compound & symmetry & case & theory & result \\
\hline
InCu₄Sr & F4̄3m & lattice fixed to that of CaCu₄In & r²SCAN & DOS near EF (about ±0.2 eV) 0.423 states/eV per atom; directionally averaged bare plasma frequency 4.776 eV; direction-averaged ρλ 12.74 10⁻¹⁶ Ω m² \\
GaIrMg & I4mm & +2% equibiaxial strain in (001) & vdW-DF3-opt2 & DOS near EF (about ±0.2 eV) 0.503 states/eV per atom; average band velocity magnitude at EF 3.657 10⁵ m/s; strain energy 5.854 meV/atom; mean biaxial stress (tension positive) 3.051 GPa \\
B2 TiRu & Pm-3m & -4.5% uniaxial strain along [111] & r²SCAN+SOC & DOS near EF (about ±0.2 eV) 0.228 states/eV per atom; average band velocity magnitude at EF 7.511 10⁵ m/s; strain energy 24.95 meV/atom; σ_uniaxial (tensile > 0) -12.82 GPa \\
rutile ruthenium dioxide & - & - & PBEsol & DOS near EF (about ±0.2 eV) 0.582 states/eV per atom \\